{"formula": "amorphous SiO2 with 4.1 OH per nm²", "case": "band of the Si-O stretch of OH bonded to Si (mixed with the motion of the slab's own bonds; bend of OH bonded to Si; one mode per cell) at the reacting site after the step O-H* + SiHCl3 → O-SiHCl2* + HCl, 1.5 nm² cell", "xc": "r²SCAN+rVV10", "remark": "one small patch, and a learned potential made the glass; the product may have lower forms; less sure, as it couples to atoms that were held", "contribution of the assigned motion to the band [%]": 61}
{"formula": "otherwise H-saturated Si(110) surface", "case": "band of the rock of AsH2 bonded to Ge (mixed with the wag of AsH2 bonded to Ge; one mode per cell) at the reacting site after the step AsH3(g) → AsH2* + H* (at two bonded surface atoms (bare Ge and bare Ge)), cell covering 1.3 square nanometres", "xc": "r²SCAN+rVV10", "remark": "the product may have lower forms", "contribution of the assigned motion to the band [%]": 66}
{"formula": "bare iridium (111) substrate", "case": "band of the skeletal bend at CH bonded to two C and Pt (mixed with the skeletal bend at C bonded to three C; the lower in wavenumber of 2 such; 2 modes per cell) at the reacting site after the step Pt(MeCp)Me3 → Pt(MeCp)Me2* + Me*, cell covering 1.0 square nanometres", "xc": "r²SCAN+rVV10", "remark": "other bonds also changed, which the equation doesn't show; the product may have lower forms", "contribution of the assigned motion to the band [%]": 30}
{"formula": "clean alpha-Al₂O₃ (0001)", "case": "band of the rock of CH3 bonded to N (mixed with the antisymmetric deformation of CH3 bonded to N; the highest in wavenumber of 4 such; one mode per cell) at the reacting site after the step SiMe2(NMe2)2 → SiMe2(NMe2)* + NMe2*, cell covering 1.4 square nanometres", "xc": "r²SCAN+rVV10", "remark": "other bonds also changed, which the equation doesn't show; the product may have lower forms", "contribution of the assigned motion to the band [%]": 64}
{"formula": "a-InGaZnO₄ (6.9 OH/nm²)", "case": "band of the rock of CH2 bonded to C and Zn (mixed with the rock of CH3 bonded to C; one mode per cell) at the reacting site before the step O-H* + O-ZnEt* → (O)2Zn* + C2H6 (earlier: ZnEt2 binds at O-H and loses Et as C2H6), cell covering 1.2 square nanometres", "xc": "r²SCAN+rVV10", "remark": "one small patch, and a learned potential made the glass", "contribution of the assigned motion to the band [%]": 72}
{"formula": "OH-terminated monoclinic HfO₂(001) (7.6 bridging OH nm⁻²)", "case": "band of the antisymmetric Hf-O stretch of OH bonded to two Hf (mixed with the bend of OH bonded to two Hf; symmetric Hf-O stretch of OH bonded to two Hf; 3 modes per cell) at the reacting site before the step O-H* + MoO2Cl2 → O-MoO2Cl* + HCl, cell covering 1.1 square nanometres", "xc": "r²SCAN+rVV10", "remark": "less sure, as it couples to atoms that were held", "contribution of the assigned motion to the band [%]": 45}
{"formula": "bare ruthenium (0001) substrate", "case": "band of the bend of CH bonded to two C and two Ru (mixed with the bend of CH bonded to two C and Ru; the higher in wavenumber of 2 such; one mode per cell) at the reacting site after the step RuCp2 → Ru(C5H5)* + C5H5*, cell covering 1.0 square nanometres", "xc": "r²SCAN+rVV10", "remark": "the product may have lower forms", "contribution of the assigned motion to the band [%]": 48}
{"formula": "(0001)-oriented β-Si₃N₄ with 6.0 NH₂ and 6.0 NH surface species per nm²", "case": "band of the rock of NH2 bonded to Si (4 modes per cell) at the reacting site after the step Mo(CO)6 → Mo(CO)5* + CO, cell covering 1.5 square nanometres", "xc": "r²SCAN+rVV10", "remark": "the product may have lower forms", "contribution of the assigned motion to the band [%]": 72}
{"formula": "bare molybdenum (110) substrate", "case": "band of the rock of CH3 bonded to Mo and Si (the 2nd highest in wavenumber of 3 such; 2 modes per cell) at the reacting site after the step SiMe3(NMe2) → SiMe3* + NMe2*, cell covering 1.1 square nanometres", "xc": "r²SCAN+rVV10", "remark": "the product may have lower forms", "contribution of the assigned motion to the band [%]": 76}
{"formula": "zinc-blende ZnS(110) with 1 ML of H₂S (one per surface Zn), one-third dissociated into SH and H", "case": "band of the wag of SH2 bonded to Zn (mixed with the rock of SH2 bonded to Zn; the lower in wavenumber of 2 such; 2 modes per cell) at the reacting site before the step S-H* + HfCl4 → S-HfCl3* + HCl, cell covering 1.2 square nanometres", "xc": "r²SCAN+rVV10", "contribution of the assigned motion to the band [%]": 78}